With r²SCAN, we obtain for TiPtO$_{4}$ (Immm) (remark: doubtful: it includes the strain energy of another functional's geometry) an E − E(P2/m ordering) of 9.867 meV per atom.
With DFT-LDA, we obtain for Ti$_{2}$VS$_{2}$Se$_{4}$ (P3m1) (keeping the Nb$_{2}$VS$_{2}$Se$_{4}$ lattice) a calculated band gap of 0.0 eV.
Calculations on PdTe$_{5}$ (C2/m) with TM yield a mean density of states in a window of roughly ±0.2 eV centred on E$_{F}$ of 0.229 states/eV per atom.
Calculations on Ta$_{3}$SiC (Cmcm) with r2SCAN-L (remark: doubtful: it includes the strain energy of another functional's geometry) yield a formation energy from the elements of -0.6 eV atom⁻¹.
Calculations on Sn$_{3}$Zr$_{2}$SSe$_{9}$ (P3m1) (uniaxially strained by +1.5% along [11$\bar{2}$0]) with HSE06+D3 yield an average transverse strain of -0.342 %.
Calculations on ordered In$_{0.25}$Ga$_{0.25}$Al$_{0.5}$N (C2/m) with HSE (remark: doubtful) yield a directional harmonic mean hole mass ⟨1/m$_{h}$*⟩⁻¹ of 0.860 mₑ.
With r2SCAN+D3(BJ), we obtain for HfPtS$_{4}$ (P1) (pressure: 3 GPa) a longest Hf–neighbour distance in the first coordination sphere of 2.580 Å and a change in cell volume of -6.939 %.
With r²SCAN, we obtain for HfTaCoSi$_{2}$ (I$\bar{4}$m2) a magnetic moment per atom of 0.4 μB/atom.